| Compound | Space group | System | Theory | Remark | Mean electron mass [m_e] | expt. |
|---|---|---|---|---|---|---|
| SnSe (tin(II) selenide) | Cmcm | [100] axis strained uniaxially by -1.5% | optB88-vdW | - | 0.23 | - |
| ordered AlP0.75As0.25 | R3m | shear strain of +4.5% between the [1-100] and [0001] directions | PBE | - | 0.33 | - |
| Na2SiMoO6 | R-3 | - | PBE | doubtful | 0.72 | - |
| LuNbO4 (lutetium niobate) | P-4m2 | - | SCAN | doubtful | 0.67 | - |
| ordered Cd0.25Zn0.75Se0.125S0.625Te0.25 | Cmm2 | under biaxial strain of +2% in the (001) plane | PBE | - | 0.11 | - |
| Pb2LaNbO6 | Pmm2 | - | PBE | - | 0.41 | - |
| In3ScO6 (indium scandium oxide) | R3 | - | PBEsol | - | 0.27 | - |
| TiO2 | R-3m | - | PBE | - | 0.96 | TiO2 (anatase, I41/amd): electron mass = 1 m_e (single crystal) |